{"formula": "ordered In0.5Ga0.5Te", "sg": "P-6m2", "case": "+1.6% biaxial (0001) strain at constant perpendicular cell length", "xc": "PET-OMAD-S+D3(BJ) (machine-learned potential)", "strain-induced change in total energy [meV per atom]": 4.039, "average in-plane normal stress (+ tensile, − compressive) [GPa]": 1.270}